Simulation summary

Q: What does GAM give for KO2Cl in C2/c (remark: doubtful)?
A: The directionally averaged hole effective mass (harmonic mean) is 4.404 m₀.

Q: What does TASK give for AgCl6GeTl in P312 (remark: doubtful)?
A: The directionally averaged hole effective mass (harmonic mean) is 2.709 m₀.

Q: What does PBEsol give for Sr3Mn2O8 in R-3m?
A: The directionally averaged hole effective mass (harmonic mean) is 2.090 m₀, the Hill-averaged shear modulus G_H is 38.11 GPa, the Hill-averaged Young's modulus is 100.2 GPa, the stiffness matrix element C11 is 126.6 GPa, the stiffness matrix element C12 is 58.05 GPa and the stiffness matrix element C13 is 66.28 GPa.

Q: What does PBEsol give for Au3H3La3P2Sb in R3 (remark: doubtful: the gap is so narrow that the bands may be inverted)?
A: The directionally averaged hole effective mass (harmonic mean) is 0.219 m₀.

Task: estimate the r²SCAN result for ordered BeZn0.5Hg0.5S2 in P-42m.
Answer: directionally averaged hole effective mass (harmonic mean) 0.440 m₀

Q: What does HSE06+D3(BJ) give for ordered Al2S2Te0.5Se0.5 in Cm?
A: The directionally averaged hole effective mass (harmonic mean) is 0.388 m₀, the Hill-averaged shear modulus G_H is 22.30 GPa, the Hill-averaged Young's modulus is 56.35 GPa, the ω_max(Γ) of the simulation cell is 507.8 cm-1, the mixing enthalpy with respect to C2/m Al2S2Se and C2/m Al2S2Te is 5.917 meV atom⁻¹ and the Poisson's ratio from the Hill-averaged bulk and shear moduli is 0.263.

Q: What does LDA give for ordered LaAl0.5Ga0.5O3 in R-3 (remark: doubtful)?
A: The directionally averaged hole effective mass (harmonic mean) is 1.601 m₀.

Task: estimate the r²SCAN result for Ac3LuO6 in Cm (remark: doubtful).
Answer: directionally averaged hole effective mass (harmonic mean) 2.128 m₀

Q: What does rVV10 give for Hf2ZrS3Se3 in P3m1 (remark: doubtful: the gap is so narrow that the bands may be inverted)?
A: The directionally averaged hole effective mass (harmonic mean) is 0.266 m₀.

Task: estimate the MVS result for GaLiS2 in I-42d.
Answer: directionally averaged hole effective mass (harmonic mean) 0.665 m₀

Q: What does r²SCAN give for Al2Mg2O5 in Ima2 (remark: doubtful)?
A: The directionally averaged hole effective mass (harmonic mean) is 1.340 m₀.

Q: What does r²SCAN+rVV10 give for FeGa6Ru in Pmn21?
A: The directionally averaged hole effective mass (harmonic mean) is 0.815 m₀ and the mixing enthalpy with respect to P42/mnm FeGa3 and P42/mnm RuGa3 is 5.366 meV atom⁻¹.

Task: estimate the rMGGAC result for SrZrAs2O8 in C2/m (remark: doubtful).
Answer: directionally averaged hole effective mass (harmonic mean) 4.653 m₀

Task: estimate the r²SCAN result for ordered BeZn0.5Cd0.5S2 in Pm (remark: doubtful).
Answer: directionally averaged hole effective mass (harmonic mean) 0.860 m₀

Task: estimate the PBEsol result for ordered SrS0.8Te0.2 in I4/m.
Answer: directionally averaged hole effective mass (harmonic mean) 0.483 m₀ and ω_max(Γ) of the simulation cell 233.4 cm-1

Q: What does r²SCAN+D3(BJ) give for YHBr2 in P63/mmc?
A: The directionally averaged hole effective mass (harmonic mean) is 1.743 m₀, the Hill-averaged shear modulus G_H is 17.86 GPa, the Hill-averaged Young's modulus is 44.36 GPa, the stiffness matrix element C11 is 102.2 GPa and the stiffness matrix element C12 is 24.56 GPa.

Task: estimate the PBEsol result for NaO2Sb in C2/c.
Answer: directionally averaged hole effective mass (harmonic mean) 0.854 m₀, Hill-averaged shear modulus G_H 23.36 GPa, Hill-averaged Young's modulus 58.79 GPa, Poisson's ratio from the Hill-averaged bulk and shear moduli 0.259 and longitudinal wave speed c_L in a polycrystal 3.843 km/s

Q: What does r²SCAN+D4 give for Ag4Cl5Na in I4/mmm?
A: The directionally averaged hole effective mass (harmonic mean) is 0.804 m₀.

Task: estimate the r²SCAN result for ordered Mg0.75Zn0.25S0.25Te0.75 in R3m.
Answer: directionally averaged hole effective mass (harmonic mean) 0.463 m₀

Q: What does r²SCAN give for AgKO2 in C2/m?
A: The directionally averaged hole effective mass (harmonic mean) is 1.788 m₀.

Task: estimate the r²SCAN result for RbCdInI6 in P312.
Answer: directionally averaged hole effective mass (harmonic mean) 1.226 m₀

Q: What does HLE16 give for ordered NaInSi0.5Ge1.5O6 in P1 (remark: doubtful)?
A: The directionally averaged hole effective mass (harmonic mean) is 4.646 m₀.

Q: What does PBEsol give for CoSnCl2F4 in P-1 (remark: doubtful: the gap is so narrow that the bands may be inverted)?
A: The directionally averaged hole effective mass (harmonic mean) is 7.827 m₀.

Task: estimate the LDA result for Tl3ClBr2 in P-3m1 (remark: doubtful).
Answer: directionally averaged hole effective mass (harmonic mean) 0.320 m₀

Task: estimate the r²SCAN result for CdSnSiO5 in C2/c (remark: doubtful).
Answer: directionally averaged hole effective mass (harmonic mean) 3.512 m₀

Q: What does LDA give for AcO6ScTe in P312?
A: The directionally averaged hole effective mass (harmonic mean) is 1.479 m₀.

Task: estimate the r²SCAN result for ordered Mg0.2Cd0.8S0.4Se0.6 in R3m.
Answer: directionally averaged hole effective mass (harmonic mean) 0.348 m₀

Q: What does r²SCAN give for ZnMg3SeTe2S in Pm?
A: The directionally averaged hole effective mass (harmonic mean) is 0.612 m₀, the ω_max(Γ) of the simulation cell is 324.8 cm-1 and the mixing enthalpy with respect to Pmm2 ZnMg3SeTe3 and Pmm2 ZnMg3SeS3 is 23.47 meV atom⁻¹.

Q: What does LDA give for BeHgMg2Te6Zn2 in C2?
A: The directionally averaged hole effective mass (harmonic mean) is 0.247 m₀.

Task: estimate the PBEsol result for PtSnSe in Pca21 (remark: doubtful: the gap is so narrow that the bands may be inverted).
Answer: directionally averaged hole effective mass (harmonic mean) 0.353 m₀

Q: What does r²SCAN give for LaZnPO in R-3m?
A: The directionally averaged hole effective mass (harmonic mean) is 0.423 m₀.

Q: What does r²SCAN give for ordered CaCd0.5Zn0.5Se2 in Amm2?
A: The directionally averaged hole effective mass (harmonic mean) is 1.599 m₀.